We ran r²SCAN+U on monoclinic MgCrP4O12 in C2/c, No. 15 and found that its net magnetic moment μ is 0.22 μB per atom. We ran r²SCAN+U on CdCoP2O7 in P1 and found that its net magnetic moment μ is 0.00 μB per atom. We ran r2SCAN meta-GGA on tetragonal SrCaLa2Co in P4/mmm, No. 123 and found that its net magnetic moment μ is 0.00 μB per atom. We ran r²SCAN+U on monoclinic manganese(II) hydrogen sulfate in P21/c, No. 14 and found that its net magnetic moment μ is 0.00 μB per atom. We ran r²SCAN+rVV10 on orthorhombic NpBr2Cl2 in Cmmm, No. 65 and found that its net magnetic moment μ is 0.00 μB per atom. When hexagonal Fe6NiP4 in P-6m2, No. 187 is calculated with r2SCAN meta-GGA, the net magnetic moment μ is 0.00 μB per atom. When Rb2Hg3UBr6 in C2/m is calculated with r²SCAN+rVV10, the net magnetic moment μ is 0.17 μB per atom. When orthorhombic Ti6Co2Pt in Immm, No. 71 is calculated with r2SCAN meta-GGA, the net magnetic moment μ is 0.00 μB per atom.